Simulation summary

Na₄Sc₃InS₈ (sodium scandium indium sulfide) in R3̄m, No. 166 by r²SCAN → m_h (∥ ab) 0.70 m0, m_h* (∥ c) 6.5 m0
Hf₃Pd₂N (hafnium palladium nitride) in Cmmm, No. 65 by r²SCAN → absorptive part ε_2 of the interband dielectric function averaged from 800 to 2500 nm 29